Q: What does r²SCAN give for neutral antisite Y on the Bi sublattice (Y(Bi)) in Y4Bi3 intermetallic (I-43d, cubic) (28-atom simulation cell)?
A: The mean outward NN displacement Δr around the defect is 0.068 Å and the largest displacement of a host atom is 0.097 Å.

Q: What does HSE06 give for the (100) surface plane of lanthanum palladium gallium silicide LaPdGa2Si (Imm2, orthorhombic) (6.3 Å slab)?
A: The theoretical band gap is 0.00 eV.

Task: estimate the r²SCAN result for the (11-20) surface plane of francium rhodium fluoride FrRhF6 (R-3, rhombohedral) (8.0 Å slab).
Answer: largest on-site spin moment 1.119 μB

Task: estimate the r²SCAN result for TaRuP (Pnma).
Answer: cell parameter a 6.298 Å, b-axis length 3.712 Å and c 7.163 Å